Simulation summary

With DFT (LDA), we obtain for a 5-layer stack of MoS2 in AbA CaC AcA CaC AcA stacking (site order: bottom to top, uppercase = anion) (remark: not checked against measurements) a mean electrostatic potential at layer 2's atoms minus layer 1's (from the bottom) of 93.6 mV, a mean electrostatic potential at layer 3's atoms minus layer 2's (from the bottom) of -0.7 mV, a mean electrostatic potential at layer 4's atoms minus layer 3's (from the bottom) of 0.1 mV and a mean electrostatic potential at layer 5's atoms minus layer 4's (from the bottom) of -12.9 mV. With DFT (LDA), we obtain for a 5-layer stack of BN in Ab Ca Ab Ba Ab stacking (sites lettered from the bottom, anions in capitals) (remark: not checked against measurements) a mean electrostatic potential at layer 2's atoms minus layer 1's (from the bottom) of -126.9 mV, a mean electrostatic potential at layer 3's atoms minus layer 2's (from the bottom) of 140.7 mV, a mean electrostatic potential at layer 4's atoms minus layer 3's (from the bottom) of 4.3 mV and a mean electrostatic potential at layer 5's atoms minus layer 4's (from the bottom) of -16.8 mV. With HSE06 on r²SCAN+rVV10 geometries, we obtain for a 5-layer stack of WS2 in AbA BaB AcA CaC AcA stacking (site order: bottom to top, uppercase = anion) (remark: not checked against measurements) a mean electrostatic potential at layer 2's atoms minus layer 1's (from the bottom) of 6.4 mV, a mean electrostatic potential at layer 3's atoms minus layer 2's (from the bottom) of -49.4 mV, a mean electrostatic potential at layer 4's atoms minus layer 3's (from the bottom) of -0.7 mV and a mean electrostatic potential at layer 5's atoms minus layer 4's (from the bottom) of -6.2 mV. With rev-vdW-DF2 with spin-orbit coupling, we obtain for a 5-layer stack of WSe2 in AbA BaB CbC BaB AbA stacking (site order: bottom to top, uppercase = anion) (remark: not checked against measurements) a mean electrostatic potential at layer 2's atoms minus layer 1's (from the bottom) of 10.7 mV, a mean electrostatic potential at layer 3's atoms minus layer 2's (from the bottom) of 50.7 mV, a mean electrostatic potential at layer 4's atoms minus layer 3's (from the bottom) of -50.7 mV and a mean electrostatic potential at layer 5's atoms minus layer 4's (from the bottom) of -10.7 mV.